formula, space group, case, method, average displacement of first-nearest-neighbor atoms away from the defect site [Å], maximum host-atom displacement Δr_max [Å]
HfO₆RuSr₂, I4/m, "neutral oxygen vacancy (V_O) (6-fold site), 30-atom cell", DFT-PBEsol, -0.003, 0.121
SrAu2O4, I41/a, "neutral Au vacancy, 28-atom cell", DFT-PBEsol, 0.178, 0.270